Calculated properties

trigonal barium hafnium vanadium oxide (BaHfV2O8) [P-3m1, no. 164] was studied in r2SCAN, where its lowest optical phonon at the zone centre (negative if imaginary) equals 23.99 cm⁻¹.

Within HSEsol, cubic ZrN (uniaxial [001] strain of -2.4%) is found to have a density of states within about 0.2 eV of the Fermi level of 0.262 states/eV per atom, a mean Fermi velocity of 12.41 10⁵ m/s, an energy relative to the unstrained cell of 14.23 meV/atom and a uniaxial stress, positive in tension of -16.49 GPa.